Calculated properties

| crystal | case | theory | remark | energy of the transition state relative to the neutral passivated site alone and a hole at the valence edge of 4H-SiC [eV] | energy of the final state relative to the neutral passivated site alone and a hole at the valence edge of 4H-SiC [eV] |
|---|---|---|---|---|---|
| Si dangling bond with two C back-bonds and one N back-bond near the nitridated SiO₂/4H-SiC(112̄0) interface | 0.6 Å into the 4H-SiC from interface 2, total charge +1, reaction: Si-H → bare Si + H in a nearby bond | HSE06 hybrid DFT | one path at one site in one model; the bonds that change differ from those named; an end point may not be fully relaxed; this method missed its lab check | 2.06 | 1.84 |